DFT results

crystal, space group, method, result
Cs2TlBi, No. 11, r2SCAN+rVV10, conduction-band effective mass along b 0.47 m₀; effective mass mn* for electrons 5° away from the a axis 1.0 m₀; effective electron mass at 5° to the ab-plane normal 1.2 m₀
Sm3IrO7, No. 6, DFT (r2SCAN), conduction-band effective mass along b 1.8 m₀; electron effective mass me* at 2° to [10−1] 12 m₀; electron effective mass me* at 3° to [101] 24 m₀
Fr3CoBr5, I4/mcm, r2SCAN+U+rVV10, me* in the ab plane 42 m₀; me* along c 9.1 m₀
Ra3Mn2O8, No. 166, r2SCAN+U, me* in the ab plane 2.5 m₀; me* along c 6.8 m₀
Mg3Fe3(PO4)4, No. 1, r2SCAN+U, electron effective mass me* at 4° to [1−1−1] 25 m₀; electron effective mass me* at 8° to [01−1] 26 m₀; electron effective mass m* along a direction tilted 24° from the reciprocal axis a* 29 m₀
SrCaMgAsP, Cmc21, r2SCAN+rVV10, electron mass parallel to the a-axis 0.17 m₀; me* along c 0.80 m₀; conduction-band effective mass along b 0.96 m₀
NiP4O11, P-1, r2SCAN+U, conduction-band effective mass along b 3.9 m₀
LiBaSbCl6, No. 149, r2SCAN+rVV10, me* in the ab plane 1.1 m₀; me* along c 0.81 m₀